Computed values

Zr3C2N (P6322, No. 182) by DFT-LDA (remark: doubtful: it includes the strain energy of another functional's geometry) -> ΔE_mix vs. P63/mmc ZrN and P63/mmc ZrC 22.92 meV per atom